First-principles data

With linear response in r2SCAN, we obtain for Y5AsS4 in Immm a λep (r2SCAN) of 0.56.

With Boltzmann equation in r2SCAN+rVV10, we obtain for CrPSe2S2 in C2/m a wave-like tunneling fraction of the lattice thermal conductivity at 300 K from the Boltzmann transport equation with r2SCAN of 1.35 % and an average phonon linewidth-to-frequency ratio at 300 K from the Boltzmann transport equation with r2SCAN of 0.83 %.

Calculations on Sm2Mo2C3 in C2/m with r2SCAN, from the optical spectrum yield a ħω_p (Drude) of 2.56 eV.

Calculations on K5Hg2Te5 in C2/m with r2SCAN+rVV10 yield an E_form of -0.81 eV atom⁻¹.

With r²SCAN, we obtain for CuSi in Immm a total magnetic moment per atom of 0.00 μB per atom.

With Boltzmann equation in the hybrid HSE06, we obtain for AuScSe2 in R-3m a wave-like tunneling fraction of κL at 300 K from the Boltzmann transport equation with HSE06 of 1.59 %, a ratio of κL along the most conductive direction to that along the least conductive at 300 K (Boltzmann transport, HSE06) of 1.69, a lowest principal lattice thermal conductivity (LTC) at 300 K from an HSE06 phonon BTE calculation of 4.33 W m⁻¹ K⁻¹, an avg. phonon linewidth/frequency (300 K, BTE, HSE06) of 1.91 % and a κl,avg (HSE06, T = 300 K) of 5.33 W m⁻¹ K⁻¹.

With r²SCAN, we obtain for Pt3Pb2Te2 in Pmmn an E_form of -0.34 eV atom⁻¹.

With r²SCAN, we obtain for CaPd4Si3 in P21/m a B0 of 129 GPa.

Calculations on CaLaFeTaO6 in Pc with r2SCAN+U yield a phonon mean free path at 50% cumulative lattice thermal conductivity at 300 K (BTE, r2SCAN+U) of 35.7 nm and a 4-phonon to total scattering rate ratio τ_4ph⁻¹/τ_tot⁻¹ for heat-carrying modes (phonon BTE, r2SCAN+U, 300 K) of 5.9 %.

With r2SCAN+rVV10, we obtain for Cs2MnSnTe4 in Fddd (remark: without LO-TO splitting) a highest phonon wavenumber at q = 0 (without LO–TO splitting) of 209 cm-1.

Calculations on HfZrN in Cmmm with r²SCAN yield a ρ_calc of 9.97 g/cm³, an E_coh per atom of 6.98 eV atom⁻¹ and a DOS(EF) of 0.407 per eV per atom.

Calculations on La2O(CN2)2 in C2/c with HSE yield an E_form of -1.34 eV atom⁻¹.